Calculations on cleavage through a sheet of Fe on Ir sites in the (111) plane of iridium in Fm-3m, no. 225 (Fe coverage 3.91 atoms nm⁻² or 1 per 4 primitive 1×1 cells, no net cell charge, cleavage through a 2.22 Å interlayer gap) with r2SCAN+rVV10 on r2SCAN geometries (remark: not checked against measurements) yield a change in unrelaxed cleavage energy per Fe atom with respect to the pristine crystal of 0.10 eV, an ideal cleavage strength (rigid separation, estimated at the opening where the r2SCAN stress peaks) of 44.2 GPa and a relative change in cohesive strength vs. the pure crystal (estimated at the r2SCAN peak-stress separation) of -1.9 %.

With r2SCAN, we obtain for an O atom (bonded to 1 In and 3 Zn; 3.34 Å from the defect) at interstitial H (charge -1; as a hydroxyl; nearest metals Zn at 2.5 Å, In at 2.5 Å, Zn at 2.6 Å, In at 2.7 Å and Zn at 2.7 Å) in amorphous In-Zn oxide (In:Zn = 1:3) (remark: such values missed their lab check; a learned potential made the glass; it may ionize in a larger cell; metals trap two of the electrons, and in HSE06 such forms are almost never as stable as charge +1) a C_Q (e²qQ/h) of ¹⁷O of 3.41 MHz and a quadrupolar asymmetry parameter η_Q of 0.20.

With r2SCAN + T-matrix and Boltzmann transport, we obtain for a Pt_i center in indium monophosphide (charge q = 0, n_def = 1×10²⁰ cm⁻³) (remark: this method missed its lab check; rough, as an atom is too loosely held to be harmonic) a relative decrease in lattice thermal conductivity κ_L at 300 K of 83 % and an additional thermal resistivity at 300 K of 74 m K/kW.

Calculations on the reactant adduct in the vapor-phase protolysis step Ti(OH)3I + H2O → Ti(OH)4 + HI (spin multiplicity 1) with ωB97X-D3(BJ) yield a Ti–I distance (bond broken in the reaction) of 2.65 Å, a Mayer bond index of the Ti-I bond that the reaction cleaves of 0.90, a H–O distance (bond broken in the reaction) of 0.97 Å, a Mayer bond index of the H-O bond that the reaction cleaves of 0.95, a titanium–oxygen distance for the bond that the reaction forms of 2.33 Å and a Ti-O Mayer bond order (bond formed by the reaction) of 0.33.

Calculations on a Co_Ge center in tetragonal germanium(IV) oxide (charge -2, spin 3/2, about D2h symmetry, nucleus: O with 3 Ge at 1.86 to 1.90 Å, 4.38 Å from the atom with the most spin, mean of 2 alike) with r2SCAN on HSE06 geometries yield an e²qQ/h for ¹⁷O of 7.38 MHz and a Voronoi spin population of the atom of 0.003 electrons.

With TASK on r2SCAN geometries, we obtain for P-4m2 GaAlAs2 with 3.4×10²⁰ Be atoms/cm³ occupying 3.12% of the Al positions (ordered-alloy model without spin-orbit coupling, periodic arrangement of neutral dopant atoms, undoped bulk r2SCAN cell dimensions) (remark: not checked against measurements) an E_V − E_F (undoped host with the same number of holes in jellium) of 0.126 eV.

Calculations on an Al atom (bonded to 4 O at 1.75 to 1.80 Å; 2.0 Å from the defect's centre; 3.4 Å into the amorphous Al2O3 from the interface) at an O vacancy (charge +2; 1.7 Å into the amorphous Al2O3 from the interface) in a stack of Al2O3 on cation-terminated In0.5Ga0.5As(001) with PBEsol ΔSCF on HSE06 geometries (remark: atoms' shifts narrowly missed their lab check; one small model of the interface; the alloy is an ordered stand-in; the frozen core made Al's shifts 12% off in test molecules) yield an Al 2p BE shift (reference: mean peak position inside the amorphous Al2O3, defect absent) of 0.95 eV, an Al 2p core-level shift in the initial-state approximation, relative to the average for atoms inside the amorphous Al2O3 in the absence of the defect of 0.96 eV and a core-hole screening part of the aluminum 2p XPS peak shift from the mean position inside the defect-free amorphous Al2O3 layer of -0.01 eV.

Calculations on an isolated Ir adatom on Pd(100) with transition-state theory on PBEsol (remark: the same calculation in r2SCAN+rVV10 missed its lab check on barriers) yield a single-path hopping rate in the most favorable direction at 25 °C of 1.7e-11 s⁻¹, a single-path hopping rate in the most favorable direction at 100 °C of 7.7e-07 s⁻¹, a single-path hopping rate in the most favorable direction at 250 °C of 0.16 s⁻¹ and a single-path hopping rate in the most favorable direction at 400 °C of 140 s⁻¹.

Calculations on an ordered monolayer of the thiol C6H5F9S (R-SH → RS* + ½ H2, R = 1H,1H,2H,2H-perfluorohexyl) on bare RuAl(110) (2.66 molecules per nm², 1 per cell) with optB88-vdW on rev-vdW-DF2 geometries (remark: this kind of calculation missed its lab check; r2SCAN+rVV10's magnetism here may be an artefact; such changes were mostly too negative; noisy by about 0.05 eV) yield a work function difference (coated minus uncoated) of 0.12 eV.

With r2SCAN, we obtain for a free-standing 2.92 nm thick (111) film of tantalum(III) nitride in Fm-3m, no. 225 (atomic layers: 23, termination: Ta on both faces) an electronic density of states at the Fermi energy, N(E_F) of 0.373 states/(eV atom).

Calculations on a W_Si center in 3C-carborundum (q = +1, 1 unpaired spin, defect density 1e20 cm⁻³, without phonon-carrier scattering) with HSE06 (partly with r2SCAN force constants) + T-matrix and Boltzmann transport (remark: the same calculation in r2SCAN missed its lab check on dopants that give free carriers; leaves out scattering by the defect's spin or reorientation; from a small supercell, whose images affect the defect strongly; the force constants are rough) yield a lattice thermal conductivity at 300 K with defect scattering from the mass difference only of 181 W/(m K).

Calculations on an ordered monolayer of the phosphonic acid C11H23O3P (R-PO(OH)2 → RPO3H* + ½ H2, R = undec-10-enyl) on bare Cu(100) substrate (coverage 3.94 molecules nm⁻², 1 per surface cell) with rev-vdW-DF2 yield a number of gauche torsions along the tails, N_g of 0 per cell, a mean number of adsorbate–substrate bonds of 3 per molecule and an average length of the bonds between the molecule's oxygen and surface copper of 2.12 Å.

With HSE06, we obtain for O_i near the m-ZrO2(001)/a-SiO2 interface (2.4 Å into the monoclinic ZrO2 from interface 1, bonded to 1 O at charge +2, bonded to 1 Si + 1 Zr at charge -2) (remark: one site in one model; the defect moves or rebonds away from this site; this method missed its lab check) an a_iso (17O, atom with the most spin, q = +1) of -42.3 MHz.

Calculations on the reaction Sr* + 2 F* + 2 PEt3(g) → Sr vacancy + SrF2(PEt3)2(g) at a top Sr atom (originally bonded to 7 F) on SrF2(111) (1.29 nm² cell) with HSE06-D3(BJ)//r2SCAN+rVV10 (remark: not checked against measurements) yield an overall reaction energy, normalized per atom removed of 4.99 eV.

With LAK with a full core hole on r2SCAN geometries, we obtain for a hydroxyl's O at interstitial H (charge +1) in amorphous In-Ga-Zn-O (In:Ga:Zn = 2:2:1) (remark: such values missed their lab check; a learned potential made the glass; some sites include a lasting rearrangement of the glass) a mean shift of the O K-edge absorption onset relative to the same atom in the defect-free structure (33 sites) of 1.91 eV, a shift of the O K-edge absorption threshold with respect to the same atom in the absence of the defect, minimum across 33 sites of 1.08 eV, a maximum signed shift among 33 sites of the O K-edge NEXAFS onset from that of the same atom in the defect-free cell of 2.72 eV, a 1σ scatter of the energy shift of the O K-edge XAS onset over 33 sites of 0.45 eV and a ΔE_onset(O K-edge), defect minus pristine at the same atom, mean of 3 sites bonded to 2 Ga of 1.90 eV.

Calculations on a Cu_Zr center in m-zirconium(IV) oxide with HSE06 (remark: this charge state isn't settled) yield a minimum Cu–O interatomic distance in charge state +3 of 1.77 Å and a magnitude of the Cu displacement from its lattice site for defect charge +3 of 0.93 Å.